crystal & space group & method & total magnetic moment per atom [μ_B/atom] \\
\hline
tetragonal Th₂LaH₆ & I4/mmm & DFT-r2SCAN & 0.0 \\
K2HfO3 & Cmc21 & r2SCAN0 & 0.0 \\